Simulation summary

- rubidium carbonate (Rb$_{2}$CO$_{3}$) in P2$_{1}$/c, No. 14: r2SCAN+D3 E$_{form}$ -1.92 eV/atom [experiment: formation enthalpy = -269.6 kcal/mol, or -1.949 eV/atom (298 K)]